With PW91, we obtain for high-temperature hexagonal cesium copper trichloride (2 GPa) a magnetic moment of 0.20 μB per atom.

With r2SCAN meta-GGA, we obtain for IrMnSb (space group F-43m) (on the lattice of NiMnSb) a magnetic moment of 1.02 μB per atom. Measurements on unstrained IrMnSb (C1_b half-Heusler, F-43m) find a saturation moment per atom of 1.27 μB.

With PBE+U, we obtain for tetragonal Au₉GdSi₂ (space group I4₁/amd) a magnetic moment of 0.00 μB per atom.

With DFT (PBEsol), we obtain for tetragonal CaMnSe₂ (space group I4₁/amd) a magnetic moment of 0.00 μB per atom.

With DFT (PBEsol), we obtain for orthorhombic CMnNb (space group Pnc2) (+3.6% [001] uniaxial strain) a magnetic moment of 0.53 μB per atom.

With DFT (PBE), we obtain for VFe (space group Cmmm) (on the lattice of MoFe) a magnetic moment of 0.00 μB per atom. When unstrained VFe (CuZn type, Pm-3m) is measured, the saturation moment per atom is 0.49 μB (0 K, ordered state).

Calculations on rhombohedral AlBi₂FeO₆ (space group R3) (+3% [0001] uniaxial strain, lateral dimensions fixed) with mBJ (remark: not the ground state) yield a magnetic moment of 0.50 μB per atom.

With DFT (PBE), we obtain for rhombohedral NiPd (space group R3̄m) (-1.5% [112̄0] uniaxial strain) a magnetic moment of 0.50 μB per atom.

With PBE+U, we obtain for orthorhombic Gd₄Ge₆Zn₅ (space group Cmc2₁) a magnetic moment of 1.88 μB per atom.

With r2SCAN meta-GGA, we obtain for tetragonal CrF₆NaNi (space group P4₂nm) a magnetic moment of 0.56 μB per atom.

Calculations on nickel (-1.5% equibiaxial strain in (111), other strain components zero) with r2SCAN meta-GGA yield a magnetic moment of 0.70 μB per atom. When unstrained Ni (fcc, Fm-3m) is measured, the saturation moment per atom is 0.61 μB (298 K).

With DFT (PBE), we obtain for cubic AlGa₂Mn (space group Fm3̄m) (remark: not the ground state) a magnetic moment of 0.94 μB per atom.

With AM05, we obtain for orthorhombic AgRu (space group Cmmm) (9 GPa) a magnetic moment of 0.00 μB per atom.

With r2SCAN meta-GGA, we obtain for hexagonal Ge₃MnO₉Sr (space group P6̄c2) a magnetic moment of 0.00 μB per atom.

With PBE+D3(BJ), we obtain for trigonal Mo₂ReS₈W (space group P3m1) a magnetic moment of 0.02 μB per atom.

With r2SCAN meta-GGA, we obtain for lacunar spinel AlMo₄S₈ (space group F4̄3m) (1.5 GPa) a magnetic moment of 0.08 μB per atom.

With DFT (PBEsol), we obtain for monoclinic Co₂FePd (space group P2₁/m) (-1.5% isotropic strain within the (001) plane) a magnetic moment of 1.56 μB per atom.

Calculations on a sheet of NiH2O2 with MS2 yield a magnetic moment of 0.40 μB per atom.

With PBE+U, we obtain for monoclinic Cr₂Mn₂O₈Rb (space group C2/m) a magnetic moment of 0.85 μB per atom.

With RPBE, we obtain for MnFe2CoNi8 (space group C2/m) a magnetic moment of 1.30 μB per atom.

Calculations on hexagonal CrHI (space group P6₃/mmc) (cell parameters taken from VHI) with BLYP yield a magnetic moment of 1.33 μB per atom.

With r2SCAN meta-GGA, we obtain for orthorhombic S₄SnV (space group Cmmm) (3 GPa) a magnetic moment of 0.18 μB per atom.

With DFT (PBE), we obtain for CrTiHfN3 (space group I4mm) (+2.25% shear strain between [110] and [001]) a magnetic moment of 0.38 μB per atom.

With DFT (PBEsol), we obtain for a free-standing 2D crystal of Fe₂PSbSe₆ (in-plane strain: +3%, biaxial) a magnetic moment of 0.19 μB per atom.